| crystal | symmetry | method | remark | energy of mixing from Pb2MoO5 and Pb2WO5 in the C2/m structure [meV/atom] |
|---|---|---|---|---|
| WMoPb4O10 | Cm | DFT (PBEsol) | doubtful: it includes the strain energy of another functional's geometry | 0.083 |